GaSb, (10-10) film, about 8 Å thick, with As for the outermost Sb | PBE0@PBE | electron affinity χ: 3.83 eV
cubic SrTiO3 (Pm-3m), Zr incorporated on the Ti sublattice (ZrTi), 1 out of 7 | DFT-PBEsol | ΔE_sub: -0.19 eV
ordered Ga0.25Al0.75As(0 1 0) surface (Cm), 4.0 Å slab | HSE06@PBE | calculated lowest direct bandgap: 2.744 eV [measured: bulk Ga0.25Al0.75As (alloy, F-43m): smallest direct gap = 2.42 eV (300 K, Schottky barrier photoresponse)]
TiAl (P-6m2) | BLYP (remark: doubtful: it includes the strain energy of another functional's geometry) | enthalpy of formation: -0.25 eV atom⁻¹ [measured: TiAl (L10 (γ), P4/mmm): formation enthalpy = -75.3 kJ/mol, or -0.39 eV/atom (298 K)]
ordered PbS0.5Se0.5(1 0 0) surface (P4/nmm), 8.6 Å slab | HSE06@PBE | ionisation energy: 4.92 eV
ordered Ta0.5Nb0.5C (C2/m) | DFT-PBEsol | enthalpy of formation: -0.67 eV atom⁻¹
ordered In0.25Ga0.75Se0.5S0.5 (P3m1) | HSEsol | calculated width of the largest electronic gap close to E_F: 1.735 eV | calculated occupied-unoccupied gap: 1.735 eV
Bi2Sb4Se3Te6, Sn substituting for Sb (site 1 of 2) in a sheet, 25% Sn | DFT-PBE | work function Φ: 4.93 eV
CoRhAg2Cu4 (P4/nmm) | DFT (LDA) (remark: doubtful: it includes the strain energy of another functional's geometry) | enthalpy of formation: 0.23 eV atom⁻¹
ordered Ga0.5Al0.5BN2 (P3m1), neutral vacant N site (VN) (next to 4 B), pure-element reservoirs, 32-atom supercell | DFT (LDA) | formation energy E_f: 6.25 eV
AlBN2 (P-4m2), Zn incorporated on the Al sublattice (ZnAl), 1 out of 8 | DFT-PBE (remark: doubtful: the moment doesn't fit the electron count, so bands are partly filled on this k-mesh) | M_tot per cell: 0.753 μB | largest local spin magnetic moment μ_spin: 0.089 μB
ordered Hf0.5Zr0.5Si (Pmc21) | DFT-PBE | calculated E_gap: 0.00 eV
SnSi2 (Cm) | DFT-PBEsol | enthalpy of formation: 0.12 eV atom⁻¹
PdNiGeSi (Pmn21) | DFT-PBEsol | enthalpy of formation: -0.48 eV atom⁻¹
ZrSiC2(11-20) surface (R3m), 9.9 Å slab | optB88-vdW | calculated E_gap: 0.76 eV
alpha-CdSO4, Ga incorporated on the Cd sublattice (GaCd), 1 out of 4 | DFT-PBE (remark: doubtful) | M_tot per cell: 0.333 μB | largest local spin magnetic moment μ_spin: 0.155 μB